Rb2LaNb2O7Cl (P4/mmm) / r2SCAN / enthalpy of formation -2.95 eV per atom
AsSe2 (C2, No. 5) / r2SCAN+rVV10 / enthalpy of formation -0.10 eV per atom